First-principles data

DFT-r2SCAN gives Na3TcN3 (space group P21/c) an atomic volume of 14.8 Å³ per atom.

DFT-r2SCAN gives the Ag2GaBS4 (110) surface (space group I-4) a surface energy per unit area of 0.70 J/m^2.

RPBE gives Ag13Ga5 (space group Pm) (remark: relaxed again to a volume 10% larger than its try's) a RPBE adsorption energy of H of 0.23 eV, an OH adsorption energy (RPBE) of 0.13 eV and a RPBE adsorption energy of H relative to that of OH of 0.10 eV.

r²SCAN+rVV10 gives the CdAu2GeTeSe3 (11-2) surface (space group Cm) (remark: perhaps lowered by a distortion) a surface energy per unit area of 0.31 J/m^2.

DFT-r2SCAN predicts that ScNi2In (space group Fm-3m) has a crystallographic density Dx of 7.65 g cm⁻³, an E_compound − E_competing phases of 7 meV/atom, an E_coh of 4.39 eV atom⁻¹ and an electronic density of states at the Fermi level N(EF) of 0.58 per eV per atom.

r²SCAN+rVV10 gives the (0001) surface of TlErTe2 (space group R-3m) a surface energy per unit area of 0.33 J/m^2.

DFT-r2SCAN gives the Sc2ZrN3 (103) surface (space group Immm) (remark: on (103), O next to Zr, H to N) a dissociative chemisorption energy of H2O with fragments on neighbouring sites at the r²SCAN level of -1.17 eV.

r²SCAN+U predicts that Li4Mn2Si3O10 (space group C2/c) has a formation energy from the elements of -2.69 eV atom⁻¹.

r²SCANh gives Cd12Zn3GeS16 (space group I-43m) a computed energy band gap of 1.68 eV.

r²SCAN+rVV10 predicts that the perovskite-type ScRh3B (210) surface has a surface energy per unit area of 2.72 J/m^2.

DFT-r2SCAN gives the (10-11) surface of BaAu2 (space group P6/mmm) (slab: large) a ΔE_H* (r2SCAN) of 0.092 eV.

DFT-r2SCAN predicts that the Y4PbS2 (012) surface (space group Cmcm) has a work function φ of 3.57 eV.